Compound, System, Method, Remark, Result
gaseous GaH(OtBu), name: (tert-butoxo)hydridogallium, PBE0-D3(BJ)//ωB97X-D3(BJ), not checked against measurements, VIE 7.73 eV; ionization energy (adiabatic) 6.71 eV; EA_v 0.93 eV; electron affinity (adiabatic) 1.44 eV; vertical photodetachment energy of the anion 1.91 eV
gaseous Cu(OMe), name: methoxocopper, ωB97M-V//ωB97X-D3(BJ), not checked against measurements, VIE 8.46 eV; ionization energy (adiabatic) 8.27 eV; EA_v 0.92 eV; electron affinity (adiabatic) 1.00 eV; vertical photodetachment energy of the anion 1.09 eV
gaseous YCl3(NHMe2), name: trichloro(dimethylamine)yttrium, r2SCAN-D4//ωB97X-D3(BJ), not checked against measurements, VIE 9.96 eV; IE_ad (cation made up of loosely associated fragments) 8.97 eV; electron affinity (adiabatic) 0.53 eV; vertical photodetachment energy of the anion 1.34 eV
gaseous Si(vinyl)F, name: fluoro(vinyl)silicon, r2SCAN-D4//ωB97X-D3(BJ), not checked against measurements, VIE 8.80 eV; ionization energy (adiabatic) 8.45 eV; EA_v 0.73 eV; electron affinity (adiabatic) 1.02 eV; vertical photodetachment energy of the anion 1.13 eV
gaseous Hf(OEt)4, name: tetraethoxohafnium, ωB97M-V//ωB97X-D3(BJ), not checked against measurements, VIE 9.46 eV; ionization energy (adiabatic) 8.82 eV
gaseous HfF4(AsH3), name: (arsine)tetrafluorohafnium, PBE0-D3(BJ)//ωB97X-D3(BJ), not checked against measurements, VIE 11.30 eV; IE_ad (cation made up of loosely associated fragments) 9.57 eV; electron affinity (adiabatic) 0.42 eV; vertical photodetachment energy of the anion 1.62 eV
gaseous HOI, name: hypoiodous acid, B2GP-PLYP-D3(BJ)//ωB97X-D3(BJ), not checked against measurements, VIE 9.68 eV; ionization energy (adiabatic) 9.63 eV; EA_v 0.57 eV; electron affinity (adiabatic) 1.54 eV; vertical photodetachment energy of the anion 3.01 eV
gaseous AlCl(SH), name: chloro(sulfanyl)aluminium, CCSD(T)//ωB97X-D3(BJ), not checked against measurements, VIE 8.34 eV; ionization energy (adiabatic) 7.48 eV; EA_v 1.71 eV; electron affinity (adiabatic) 2.17 eV; vertical photodetachment energy of the anion 2.59 eV
gaseous SrI, name: strontium monoiodide, PBE0-D3(BJ)//ωB97X-D3(BJ), not checked against measurements; the neutral has a lower form, VIE 5.57 eV; ionization energy (adiabatic) 5.60 eV; electron affinity (adiabatic) 1.22 eV
gaseous ReI4, name: rhenium tetraiodide, ωB97M-V//ωB97X-D3(BJ), "not checked against measurements; unsure, as CCSD(T) disagrees", VIE 7.87 eV
gaseous GeCp(OH), name: (cyclopentadienyl)(hydroxo)germanium, CCSD(T)//ωB97X-D3(BJ), not checked against measurements, "VIE 8.84 eV; ionization energy (adiabatic, cation rearranged) 8.33 eV; EA_ad (rearranged anion structure) 0.33 eV; E(neutral) − E(anion) at the rearranged anion geometry 0.89 eV"
gaseous Rh(dmae), name: (2-dimethylaminoethoxo)rhodium, PBE0-D3(BJ)//ωB97X-D3(BJ), not checked against measurements; a ground state's spin is unsure, VIE 6.32 eV; ionization energy (adiabatic) 6.14 eV; electron affinity (adiabatic) 0.50 eV; vertical photodetachment energy of the anion 0.60 eV